According to r2SCAN meta-GGA, monoclinic Zn5Ga16Si3As24 [P2, monoclinic] has a modulus of rigidity of 40 GPa and an elastic modulus of 100 GPa. At the r²SCAN+rVV10 level, hexagonal LiNbSeS [P63mc, hexagonal] shows a density ρ of 5.21 g/cc, a ΔE vs. competing phases of 7 meV atom⁻¹ and a cohesion energy of 4.92 eV atom⁻¹.